| Formula | Symmetry | Method | Remark | Energy relative to the P4mm phase [meV/atom] |
|---|---|---|---|---|
| cubic BaTiO3 | Pm-3m | revPBE | doubtful: it includes the strain energy of another functional's geometry | 9.30 |